DFT results

When Li2BaSe2 in P-3m1 is calculated with DFT-PBEsol, the average volume per atom is 24.8 Å³ per atom.

When ordered InP0.75Sb0.25 in Pmm2 is calculated with DFT (LDA), the average volume per atom is 26.7 Å³ per atom.

When WV3C4 in P-6m2 is calculated with DFT-r2SCAN, the average volume per atom is 9.5 Å³ per atom.

When ordered Sc0.5Al0.5N in P4/mmm is calculated with DFT-PBEsol, the average volume per atom is 9.9 Å³ per atom.

We ran DFT-r2SCAN on K2HfTeO6 in Fm-3m (+1.2% uniaxial strain along [001]) and found that its average volume per atom is 12.9 Å³ per atom.

We ran SCAN+rVV10 on Zr2RuIn in P4/mmm and found that its average volume per atom is 19.6 Å³ per atom.

We ran DFT-PBEsol on SbRh3 in Pm-3m and found that its average volume per atom is 15.0 Å³ per atom.

We ran DFT-HSE06 on InGaZnO4 in R3m (uniaxial strain ε = -3% along [11-20]) and found that its average volume per atom is 11.5 Å³ per atom.